DFT results

## amorphous InGaZnO4, In atom (with a share of the trapped electrons; neighbours O at 2.20, 2.20, 2.21 and 2.29 Å; nearest metal Zn at 2.64 Å; 1.67 Å from the defect) at an O vacancy (charge 0; the missing O was bonded to 1 In, 1 Ga and 2 Zn; nearest metals In at 1.7 Å, Zn at 1.9 Å, Zn at 2.1 Å, Ga at 2.6 Å and In at 3.3 Å)
r2SCAN meta-GGA results
remark: not checked against measurements; a learned potential made the glass; with the core hole its sign may differ
initial-state chemical shift of the In 1s binding energy from its mean in the defect-free film: -0.01 eV
initial-state In 1s core-level shift (CLS) from the same atom's binding energy in the pristine structure: 0.05 eV